Calculated properties

Calculations on orthorhombic MoW$_{3}$O$_{8}$F$_{8}$ (space group #44) with rev-vdW-DF2 yield a mean atomic volume of 13.0 Å3/atom.